In6B [C2/m] | DFT (r2SCAN) | mean atomic volume: 23.9 Å³ per atom
monoclinic Ru₃Ta₂ [C2/m, No. 12] | the RPA on formation and cohesion (on r2SCAN's orbitals) | RPA cohesive energy: 7.55 eV atom⁻¹ | formation energy E_f at the RPA level: -0.37 eV atom⁻¹
Fe2Pt5Al [Cmmm] | DFT (r2SCAN) (remark: the crystal is unstable) | negative of the reaction energy (−ΔE_r) with solid S: 0.94 eV per S atom
CaMgGe2 [Pnma] | DFT (r2SCAN) | mean atomic volume: 22.3 Å³ per atom
tetragonal InMo₂Ti [P4₂/mmc, No. 131] | DFT (r2SCAN) | volumetric mass density: 8.72 g cm⁻³ | formation energy with respect to competing phases: 203 meV per atom | energy of cohesion: 4.57 eV atom⁻¹ | total DOS at the Fermi energy: 0.90 per eV per atom
rhombohedral ScYO₂ [R3̄m, No. 166] | DFT (r2SCAN) | formation energy from the elements: -3.07 eV atom⁻¹
monoclinic VAsO₅ [Cc, No. 9] | r2SCANh | formation energy from the elements: -1.51 eV atom⁻¹
monoclinic In₄Ba₆NOF₂₅ [Pm, No. 6] | DFT (r2SCAN) | mean atomic volume: 14.7 Å³ per atom